1. AlAu2Mg3Y3 (P-62m), neutral Mg vacancy, 27-atom cell, chemical potentials of the pure elements: PBEsol (remark: doubtful) defect formation energy 0.3 eV
2. AgAl3Ti (R3m), neutral Ti vacancy, 35-atom cell, chemical potentials of the pure elements: PBEsol defect formation energy 2.3 eV
3. Ta5NbW3Ru3 (Pm), neutral W vacancy (site 3 of 3), 24-atom cell, from the pure elements: HSE06 (remark: doubtful: it includes the strain energy of another functional's geometry) defect formation energy 2.8 eV
4. Ti4CoBi2 (C2/c), neutral Bi vacancy, 28-atom cell, from the pure elements: HSE06 (remark: doubtful: it includes the strain energy of another functional's geometry) defect formation energy 3.2 eV
5. GaIr7 (Fm-3m), neutral Ga vacancy, 32-atom host supercell, Ga-rich regime: r2SCAN (remark: doubtful) defect formation energy 2.2 eV
6. K2BaMnV2O8 (P-3m1), neutral V vacancy, 28-atom cell, from the pure elements: r2SCAN+rVV10 defect formation energy 9.8 eV
7. Pt2SSe3, neutral Se vacancy (site 2 of 6) in a sheet, 36-atom cell, from the pure elements: r2SCAN+SOC (remark: doubtful: it includes the strain energy of another functional's geometry) defect formation energy 2.0 eV
8. F5Li2Mn (C2/c), neutral Mn vacancy, 32-atom cell, chemical potentials of the pure elements: TM (remark: doubtful: it includes the strain energy of another functional's geometry) defect formation energy 6.6 eV
9. CsCuSe4 (P212121), neutral Ar interstitial, 48-atom cell, chemical potentials of the pure elements: r2SCAN+rVV10 (remark: doubtful: it includes the strain energy of another functional's geometry) defect formation energy 1.1 eV
10. Al7CuNiPt3 (Amm2), neutral Ni on the Pt site (next to 7 Al and 1 Ni), 24-atom cell, chemical potentials of the pure elements: r2SCAN defect formation energy 1.5 eV
11. Al5AsGa3N7 (Cm), neutral N vacancy (site 1 of 7), 32-atom cell, chemical potentials of the pure elements: r2SCAN defect formation energy 5.5 eV
12. MgTaRh2 (I4/mmm), neutral Ta vacancy, 32-atom cell, from the pure elements: PET-OMat-S (machine-learned potential) defect formation energy 1.7 eV
13. Bi5S7 (C2/m), neutral S vacancy (site 4 of 4), 36-atom host supercell, Bi-rich regime: PBEsol (remark: doubtful) defect formation energy 0.4 eV
14. ordered Ge0.125Si0.875 (P-4m2), neutral Ge self-interstitial, 64-atom host supercell, Ge-rich regime: LDA (remark: doubtful: it includes the strain energy of another functional's geometry) defect formation energy 3.4 eV
15. C7Si5 (Pm), neutral C vacancy (site 6 of 7), 24-atom host supercell, Si-rich regime: PBEsol defect formation energy 2.0 eV
16. InScZn (P63mc), neutral Sc vacancy, 36-atom cell, chemical potentials of the pure elements: MACE-MPA-0 (machine-learned potential) defect formation energy 1.9 eV
17. AuGaTe2 (I-42d), neutral Au vacancy, 32-atom cell, from the pure elements: PBEsol defect formation energy 0.0 eV
18. As6Ga7Sb (I-4m2), neutral Ga vacancy (site 4 of 4), 28-atom cell, chemical potentials of the pure elements: PBEsol defect formation energy 3.3 eV
19. ordered Mg0.25Cd0.75Te (I-42m), neutral Mg vacancy, 40-atom cell, chemical potentials of the pure elements: MACE-MPA-0 (machine-learned potential) defect formation energy 2.0 eV
20. NiO10Te2V2 (P-1), neutral O vacancy (next to 1 Ni and 2 Te), 30-atom cell, chemical potentials of the pure elements: HSE06 (remark: doubtful: it includes the strain energy of another functional's geometry) defect formation energy 2.9 eV
21. PtRh2Y5 (Fmmm), neutral Y self-interstitial, 32-atom cell, chemical potentials of the pure elements: HSE06 (remark: doubtful: it includes the strain energy of another functional's geometry) defect formation energy 2.5 eV
22. Ba2TiFeO6 (Fm-3m), neutral Fe vacancy, 40-atom cell, from the pure elements: vdW-DF-cx (remark: doubtful: it includes the strain energy of another functional's geometry) defect formation energy 6.4 eV
23. Cr2MnSe4 (Fd-3m), neutral O interstitial, 28-atom cell, chemical potentials of the pure elements: SCAN (remark: doubtful: it includes the strain energy of another functional's geometry) defect formation energy -0.6 eV
24. ordered Rb0.5K0.5CaSb (P4mm), neutral Rb vacancy, 24-atom cell, chemical potentials of the pure elements: LAK (remark: doubtful: it includes the strain energy of another functional's geometry) defect formation energy 2.3 eV